Computed values

r2SCAN+rVV10 gives a free-standing (111) film of 6 cation layers cut from monoclinic (P21/c) HfO2 (bare, doped with 1 La for Hf and 1 interstitial H per 49 Å² cell, dopants in the second cation layer) (remark: not checked against measurements) a mean effective co-ordination number of lanthanum of 7.4, a mean distance from La to its bonded neighbours of 2.503 Å, a mean La Bader charge of 2.20 e, a d_min(La–H) of 3.26 Å and a change in bond vectors far from the dopant atoms (mean) of 0.01 Å.
r2SCAN with HSE06 band edges predicts that the point defect Au_Ge in alpha-quartz GeO2 (remark: spin-orbit coupling matters here, and is left out; less sure for a partly filled d or f shell; the host's gap may be too narrow) has an acceptor ionization energy (0/-) of 2.60 eV and a charge-state transition level (0/-) under the CBM of 2.89 eV.
r2SCAN+rVV10//rev-vdW-DF2 gives the reaction Rh(MeCp)(chd)* → Rh(cyclo[C(CH2)CHCHCHCH])(chd)* + H* on Rh(111) precovered with 7.6 CO per nm² (1.57 nm² cell, chd: 1,3-cyclohexadiene) (remark: the same calculation in rev-vdW-DF2 missed its lab check on clean surfaces' barriers; any barrier to entering the layer is left out; the slab's lower magnetic state isn't used) an ETS − E(gas-phase reactant) of -2.33 eV.
HSE06 on r2SCAN geometries gives a Zn atom (bonded to 5 O at 1.94 to 2.20 Å) in amorphous oxide with a metal composition of In:Ga:Zn = 1:3:2 (defect-free, quenched sample 8) (remark: such values missed their lab check; a learned potential made the glass) a C_Q (e²qQ/h) of ⁶⁷Zn of 13.8 MHz.
GGA-PBEsol predicts that the point defect Mn_Si in 4H-SiC (4H polytype, quasi-cubic (k) Si site, charge -1, 4 unpaired electrons) (remark: its small supercell probably lowers the symmetry; rough, as its electronic state depends on the k-points) has a separation between the manganese atom and each of its 3 nearest carbon atoms of 1.98 Å and a 4th shortest Mn–C interatomic distance of 2.00 Å.
binary-encounter-Bethe (BEB) theory on G0W0 levels//ωB97X-D3(BJ) gives gaseous Cu(OMe) (name: methoxocopper) (remark: not checked against measurements) a total electron-impact ionization cross section at 10 eV of 0.217 Å², a total electron-impact ionization cross section at 12 eV of 0.716 Å², a total electron-impact ionization cross section at 15 eV of 1.65 Å², a total electron-impact ionization cross section at 20 eV of 3.44 Å², a total electron-impact ionization cross section at 30 eV of 5.96 Å² and a total electron-impact ionization cross section at 50 eV of 8.34 Å².
RPBE on r2SCAN geometries gives the point defect Au_Rh in Al1 Rh1 (Pm-3m, cubic) (rich limits set by the pure elements or spontaneous vacancies, ignoring other compounds) (remark: not checked against measurements) a defect formation energy of dissolved Au, Rh-rich chemical potentials, bulk Au reference of 2.07 eV and a defect formation energy of dissolved Au, Al-rich chemical potentials, bulk Au reference of 0.48 eV.
r2SCAN+rVV10 gives the band of the Al-O stretch of O bonded to Al and two Zn (one mode per cell) at the reacting site after the step O-H* + O-AlCl2* → (O)2AlCl* + HCl (earlier: AlCl3 monomer binds at O-H and loses Cl as HCl) on amorphous InGaZnO4 with 6.9 OH per nm² (1.2 nm² cell) (remark: not checked against measurements; one small patch, and a learned potential made the glass; other bonds also changed, which the equation doesn't show; the product may have lower forms) an out-of-plane IR intensity per cell of 15 km/mol.